[SevenNet-l3i5 (machine-learned potential)] AgNCO (space group Pm) (remark: doubtful: it includes the strain energy of another functional's geometry): ΔE relative to the Cmcm configuration = 64.25 meV per atom
[vdW-DF2] AlBa3O6Sc (space group No. 65) (remark: doubtful: it includes the strain energy of another functional's geometry): ΔE relative to the Cmcm configuration = 1.875 meV per atom